We ran DFT (r2SCAN) on LaCeVN4 (space group Cmcm) and found that its Re εr at 633 nm wavelength is 12 and its imaginary permittivity ε″ at 633 nm is 12.